Simulation summary

Crystal; Symmetry; Case; Method; Remark; Energy of substitution [eV]
fergusonite lanthanum niobate; -; Ba-for-La substitution, site fraction 1/4; PET-OMat-S (machine-learned potential); -; 4.24
tetragonal PdGa5; I4/mcm; Au-for-Pd substitution, site fraction 1/4; AM05; -; 1.23
orthorhombic Sr2Pd4Zn5; Fmmm; Mg-for-Zn substitution (site 3 of 3), site fraction 1/15; BEEF-vdW; doubtful: it includes the strain energy of another functional's geometry; 0.21
tetragonal MgLa2CoC; P4/mmm; P-for-C substitution, site fraction 1/6; r2SCAN+rVV10; -; -1.62
hexagonal FePt5; P-62m; Zn-for-Fe substitution, site fraction 1/6; DFT (PBEsol); -; -0.38
Cu3Au-type VIr3; -; Pd-for-Ir substitution, site fraction 1/24; HSE06 hybrid DFT; -; 0.81
YSc3Sb4; Cmmm; Zr substituting for Sc (site 1 of 2), 1 in 12; DFT (PBEsol); -; 0.53
monoclinic ordered Cs1.5Rb0.5HgSn; Pm; Sr-for-Rb substitution, site fraction 1/4; vdW-DF-C09; doubtful: it includes the strain energy of another functional's geometry; -0.21